DFT results

| compound | system | theory | remark | result |
|---|---|---|---|---|
| clean tungsten (110) surface | reaction Hf(MeCp)2Me(OMe) → C14H19HfO* + H* (by C-H scission; Hf(MeCp)2Me(OMe) = methoxo(methyl)bis(methylcyclopentadienyl)hafnium) at a full inhibitor layer of butylphosphonic acid (bound by BuPO3H2 → PC4H10O3* + ½ H2; 5.4 per nm²), less one molecule per cell,, surface cell area 1.48 nm² | optB88-vdW//r2SCAN+rVV10 | not checked against measurements; from a constrained structure, not a true saddle; the reference layer relaxed to a lower form | ΔETS (vs. separated reactants) 3.85 eV; reaction barrier from the adsorbed state 4.71 eV; increase in TS energy caused by the inhibitor, relative to the uninhibited surface, each at its best site 6.08 eV |
| OH-terminated amorphous InGaZnO4 (6.9 OH nm⁻²) | reaction [C4H9S]* + HfCl4 → Cl* + [C4H9S]HfCl3 at a full inhibitor layer of butanethiol (bound by BuSH + OH* → C4H9S* + H2O; 5.2 per nm²), surface cell area 1.16 nm² | r2SCAN+rVV10 | not checked against measurements; from a constrained structure, not a true saddle; one patch of a glass that a learned potential made; the slab has a lower form | ΔETS (vs. separated reactants) -0.26 eV; reaction barrier from the adsorbed state 0.26 eV |
| OH-terminated amorphous HfO2 (6.7 OH nm⁻²) | reaction [C2H3O2]* + Hf(MeCp)2Me2 → Me* + [C2H3O2]Hf(MeCp)2Me* (Hf(MeCp)2Me2 = dimethylbis(methylcyclopentadienyl)hafnium) at a full inhibitor layer of acetic acid (bound by AcOH + OH* → C2H3O2* + H2O; 6.7 per nm²), surface cell area 1.19 nm² | optB88-vdW//r2SCAN+rVV10 | not checked against measurements; from a constrained structure, not a true saddle; one patch of a glass that a learned potential made | ΔETS (vs. separated reactants) 1.00 eV; reaction barrier from the adsorbed state 2.09 eV |
| H-passivated Si(100)-2×1 with each dimer atom bonded to one H | reaction RuO4 → RuO3* + O* (with further changes of bonds, opening one of the surface's Si-Si bonds, with one of its O inserted into a bond of the surface), surface cell area 1.18 nm² | rev-vdW-DF2//r2SCAN+rVV10 | r2SCAN+rVV10 missed its lab check on barriers; a higher saddle may lie on the way; a spin crossing wasn't calculated; a structure isn't fully relaxed; an unconfirmed saddle; other bonds change too; the path was followed in a higher electronic state | ΔETS (vs. separated reactants) -3.49 eV; largest barrier from any local minimum along the path 0.28 eV |
| OH-terminated amorphous SiO2 (4.1 OH nm⁻²) | reaction O-[C8H11O2Si]* + HfCp(NMe2)3 → O-Hf(C5H5)(NMe2)2* + [C8H11O2Si]NMe2 (HfCp(NMe2)3 = (cyclopentadienyl)tris(dimethylamido)hafnium) at a full inhibitor layer of trimethoxy(phenyl)silane (bound by SiPh(OMe)3 + H* → SiC8H11O2* + CH4O; 2.1 per nm²), surface cell area 1.45 nm² | optB88-vdW//r2SCAN+rVV10 | not checked against measurements; one patch of a glass that a learned potential made; the slab has a lower form | ΔETS (vs. separated reactants) 1.44 eV; reaction barrier from the adsorbed state 2.44 eV; adsorbed-product state energy with respect to the isolated reactants 0.56 eV; reaction energy from the separated reactants to the separated products -0.16 eV |
| OSG (SiCOH) with one methyl group per three Si atoms (modeled as Si30C10O55H30) | reaction Si-O + NH3 → Si-NH2 + H-O of one molecule with one Si-O bond, one 1.63 Å bond chosen for a low-energy final state, first coordination shell 3 O + 1 C around the attacked Si and 2 Si around the leaving O, whose bond angle is 151° | rev-vdW-DF2 on r2SCAN+rVV10 geometries | barely checked against measurements; the glass is a bond-switching model; probably about 0.2 eV too low, to judge by coupled cluster on molecules | saddle-point energy (isolated molecule + pristine glass taken as zero) 1.08 eV; E_act with respect to the molecule's most favorable state next to the bond 1.25 eV |
| bare TiN(100) | reaction Ru(tmm)(CO)3 → Ru(tmm)(CO)2* + CO* (Ru(tmm)(CO)3 = tricarbonyl(trimethylenemethane)ruthenium) at a full inhibitor layer of butyltrihydroxysilane (bound by Si(nBu)(OH)3 → SiC4H11O3* + ½ H2; 5.6 per nm²), 1.78 nm² cell | optB88-vdW//r2SCAN+rVV10 | not checked against measurements; a surface atom is drawn up, over an unknown barrier; from a constrained structure, not a true saddle | ΔETS (vs. separated reactants) 9.60 eV; increase in TS energy caused by the inhibitor, relative to the uninhibited surface, each at its best site 10.17 eV |
| amorphous WO3 with 4.1 OH/nm² (model of the native oxide on W) | reaction O-[C5H13O2Si]* + Hf(NMe2)4 → O-Hf(NMe2)3* + [C5H13O2Si]NMe2 (Hf(NMe2)4 = tetrakis(dimethylamido)hafnium) at a full inhibitor layer of trimethoxy(propyl)silane (bound by Si(nPr)(OMe)3 + H* → SiC5H13O2* + CH4O; 2.0 per nm²), less one molecule per cell,, surface cell area 1.46 nm² | optB88-vdW//r2SCAN+rVV10 | not checked against measurements; from a constrained structure, not a true saddle; one patch of a glass that a learned potential made | ΔETS (vs. separated reactants) 0.07 eV; reaction barrier from the adsorbed state 1.48 eV |
| clean ruthenium (0001) surface | reaction HfCp(NMe2)3 → Hf(C5H5)(NMe2)2* + NMe2* (HfCp(NMe2)3 = (cyclopentadienyl)tris(dimethylamido)hafnium) at a full inhibitor layer of 1,2,4-triazole (bound by triazole → C2H3N3*; 3.8 per nm²), less one molecule per cell,, surface cell area 1.57 nm² | optB88-vdW//r2SCAN+rVV10 | not checked against measurements; an unconfirmed saddle | ΔETS (vs. separated reactants) -0.02 eV; reaction barrier from the adsorbed state 1.28 eV; increase in TS energy caused by the inhibitor, relative to the uninhibited surface, each at its best site 1.68 eV |
| a-SiCN:H with 39 at.% H (modeled as Si36N22C28H54) | reaction Si-H + HBr → Si-Br + H2 of one molecule with one Si-H bond, at one Si–H bond of length 1.5 Å chosen for a low saddle-point energy, with nearest neighbours 1 H, 1 N and 2 C for the attacked atom and 1 Si for the leaving atom | r2SCAN+rVV10 | barely checked against measurements; the glass is a bond-switching model; probably about 0.2 eV too low, to judge by coupled cluster on molecules; the highest of 2 saddles | saddle-point energy (isolated molecule + pristine glass taken as zero) 0.32 eV; E_act with respect to the molecule's most favorable state next to the bond 0.69 eV |
| amorphous Si28B24N54C8H10 cell representing SiBCN with 8 at.% H | reaction Si-N + H2O → Si-OH + H-N of one molecule with one Si-N bond, averaged over 3 representative bonds | rev-vdW-DF2 on r2SCAN+rVV10 geometries | barely checked against measurements; the glass is a bond-switching model; this glass's gap and easiest reactions may be those of defects; probably about 0.2 eV too low, to judge by coupled cluster on molecules; many such bonds gave no path; at some sites the attacked bond doesn't fully break | saddle-point energy (isolated molecule + pristine glass taken as zero) 1.89 eV |
| amorphous Si3N4 surface with 4.3 NH2 nm⁻² and 4.3 NH nm⁻² | reaction [CH3O3S]* + Mo(CO)6 → [CH3O3S]Mo(CO)5* + CO at a full inhibitor layer of methanesulfonic acid (bound by MeSO3H + NH2* → CH3SO3* + NH3; 3.4 per nm²), less one molecule per cell,, surface cell area 1.16 nm² | rev-vdW-DF2//r2SCAN+rVV10 | not checked against measurements; its edge-sharing tetrahedra may be unusually reactive; one patch of a glass that a learned potential made; the slab has a lower form | ΔETS (vs. separated reactants) 1.08 eV; reaction barrier from the adsorbed state 1.66 eV; adsorbed-product state energy with respect to the isolated reactants 0.82 eV; reaction energy from the separated reactants to the separated products 0.82 eV |
| organosilicate glass (SiCOH) with two methyl groups to three Si (modelled as Si27C18O45H54) | reaction Si-CH3 + HF → Si-F + CH4 of one molecule with one Si-CH3 bond, at one 1.83 Å bond picked as typical, with the attacked Si bonded to 3 O and 1 C, and the leaving C to 3 H and 1 Si at angles of 110°, 110° and 113° to the bond | r2SCAN+rVV10 | barely checked against measurements; the glass is a bond-switching model; probably about 0.2 eV too low, to judge by coupled cluster on molecules | saddle-point energy (isolated molecule + pristine glass taken as zero) 1.35 eV; E_act with respect to the molecule's most favorable state next to the bond 1.85 eV |
| clean copper (111) surface | reaction Ru(tmm)(CO)3 → Ru(tmm)(CO)2* + CO* (Ru(tmm)(CO)3 = tricarbonyl(trimethylenemethane)ruthenium) at a full inhibitor layer of 1,3-dimethylimidazol-2-ylidene (bound by IMe → C5H7N2* + ½ H2; 3.4 per nm²), surface cell area 1.48 nm² | rev-vdW-DF2//r2SCAN+rVV10 | not checked against measurements; an unconfirmed saddle | ΔETS (vs. separated reactants) 1.39 eV; reaction barrier from the adsorbed state 1.75 eV; increase in TS energy caused by the inhibitor, relative to the uninhibited surface, each at its best site 1.45 eV |
| amorphous Al2O3 with 7.2 OH per nm² | reaction O-H* + MoO2Cl2 → O-MoO2Cl* + HCl at a full inhibitor layer of hexafluoroacetylacetone (enol) (bound by Hhfac + OH* → C5HO2F6* + H2O; 2.7 per nm²), 1.11 nm² cell | optB88-vdW//r2SCAN+rVV10 | not checked against measurements; one patch of a glass that a learned potential made; the slab has a lower form | ΔETS (vs. separated reactants) 0.89 eV; reaction barrier from the adsorbed state 1.47 eV; adsorbed-product state energy with respect to the isolated reactants 0.23 eV; reaction energy from the separated reactants to the separated products 0.39 eV |
| Cu2O(100) with 5.6 bridging OH/nm² (model of native copper oxide) | reaction C6H11O* + H2O → C6H12O + OH* at a full inhibitor layer of 3-hexyne (bound by hexyne + H* → C6H11*; 2.8 per nm²), surface cell area 1.43 nm² | HSE06-D3(BJ)//r2SCAN+rVV10 | r2SCAN+rVV10 missed its lab check on layers' densities and losses; the reference surface relaxed to a lower form | ΔETS (vs. separated reactants) 0.43 eV; adsorbed-product state energy with respect to the isolated reactants 0.30 eV; reaction energy from the separated reactants to the separated products 0.36 eV; by-product desorption energy 0.06 eV |
| a-GeO2 | reaction Ge-O + H2O → Ge-OH + H-O of one molecule with one Ge-O bond, representative scissile bond of 1.75 Å, attacked Ge center 4-fold coordinated by O, departing O 2-fold by Ge with a bond angle of 122° | r2SCAN+rVV10 | barely checked against measurements; a learned potential made the glass; probably about 0.2 eV too low, to judge by coupled cluster on molecules; the attacked bond doesn't fully break | saddle-point energy (isolated molecule + pristine glass taken as zero) 0.74 eV |
| H-covered GaN(0001)-2×2 with N adatoms | reaction Ga(CH3)3(g) + H* → Ga(CH3)2* + CH4(g) (exchange with a surface group; the molecule's C atom bonds to the surface group's H atom, and the rest of the molecule stays on the surface) at a surface N adatom, 1.05 nm² cell | rev-vdW-DF2//r2SCAN+rVV10 | not checked against measurements; a lower path may exist | relative energy of the transition state (zero = separated reactants) 0.63 eV; reverse barrier from the adsorbed products 1.69 eV |
| a-As2Se3 | reaction As-Se + H2O → As-OH + H-Se of one molecule with one As-Se bond, averaged over 3 representative bonds | PBE0-D3(BJ) on r2SCAN+rVV10 geometries | barely checked against measurements; a learned potential made the glass; probably about 0.2 eV too low, to judge by coupled cluster on molecules; at some sites the attacked bond doesn't fully break | saddle-point energy (isolated molecule + pristine glass taken as zero) 1.35 eV; E_act with respect to the molecule's most favorable state next to the bond 1.57 eV |
| a-GeS2 | reaction Ge-S + H2O → Ge-OH + H-S of one molecule with one Ge-S bond, at one 2.14 Å bond selected for low transition-state and product energies, attacked Ge coordinated by 3 S, leaving S by 2 Ge, Ge–S–Ge angle 100° | rev-vdW-DF2 on r2SCAN+rVV10 geometries | barely checked against measurements; a learned potential made the glass; probably about 0.2 eV too low, to judge by coupled cluster on molecules; the attacked bond doesn't fully break | saddle-point energy (isolated molecule + pristine glass taken as zero) -0.06 eV; E_act with respect to the molecule's most favorable state next to the bond 1.15 eV |
| a-Si2N2O | reaction Si-O + HF → Si-F + H-O of one molecule with one Si-O bond, site selected for a low-energy activated complex, Si–O distance 1.63 Å, first shell of 3 O and 1 N for the attacked Si and 2 Si for the leaving O, Si–O–Si = 122° | r2SCAN on r2SCAN+rVV10 geometries | barely checked against measurements; a learned potential made the glass; probably about 0.2 eV too low, to judge by coupled cluster on molecules; the attacked bond doesn't fully break | saddle-point energy (isolated molecule + pristine glass taken as zero) 0.47 eV; E_act with respect to the molecule's most favorable state next to the bond 0.89 eV |
| silicon oxycarbide (amorphous, 9 at% C, 0 at% H, model formula Si42C10O64) | reaction Si-C + H2O → Si-OH + H-C of one molecule with one Si-C bond, at a representative 1.87 Å Si–C bond, with the attacked Si coordinated by 2 O and 2 C, and the leaving C by 4 Si at 101°, 105° and 127° to that bond | r2SCAN on r2SCAN+rVV10 geometries | barely checked against measurements; the glass is a bond-switching model; probably about 0.2 eV too low, to judge by coupled cluster on molecules | saddle-point energy (isolated molecule + pristine glass taken as zero) 2.50 eV; E_act with respect to the molecule's most favorable state next to the bond 2.27 eV |
| clean molybdenum (110) surface | reaction SiH2(NEt2)2 → SiH(NEt2)2* + H* (SiH2(NEt2)2 = bis(diethylamino)silane) at a full inhibitor layer of (dimethylamino)trimethylsilane (bound by SiMe3(NMe2) → SiC5H14N* + ½ H2; 2.0 per nm²), surface cell area 1.54 nm² | optB88-vdW//r2SCAN+rVV10 | not checked against measurements; the inhibitors move aside, over an unknown barrier; the top may be a constrained point on the way into the layer | ΔETS (vs. separated reactants) -0.11 eV |
| OH-terminated amorphous TiO2 (4.1 OH nm⁻²) | reaction O-[C4H12NSi]* + MoCl5 → O-MoCl4* + [C4H12NSi]Cl* at a full inhibitor layer of bis(dimethylamino)dimethylsilane (bound by SiMe2(NMe2)2 + H* → SiC4H12N* + C2H7N; 2.0 per nm²), surface cell area 1.46 nm² | r2SCAN+rVV10 | not checked against measurements; one patch of a glass that a learned potential made | ΔETS (vs. separated reactants) 0.07 eV; adsorbed-product state energy with respect to the isolated reactants -0.93 eV |